Computed values

Calculations on Al2GeSe (I-42d) with PBEsol yield an elastic tensor component C13 of 45.30 GPa, an elastic tensor component C33 of 91.61 GPa, an elastic tensor component C44 of 39.44 GPa, a polycrystalline Poisson's ratio ν (Hill average) of 0.281, a polycrystalline longitudinal sound velocity of 5.295 km/s and a v_t (polycrystal) of 2.921 km/s.
With PBEsol, we obtain for ScNaTe2 (P-3m1) an elastic tensor component C13 of 19.28 GPa, an elastic tensor component C33 of 57.24 GPa, an elastic tensor component C44 of 20.34 GPa, a polycrystalline Poisson's ratio ν (Hill average) of 0.251, a polycrystalline longitudinal sound velocity of 3.652 km/s and a v_t (polycrystal) of 2.106 km/s.